Calculations on InSe2 (C2/m) with r²SCAN+rVV10 yield a computed bandgap of 0.5 eV.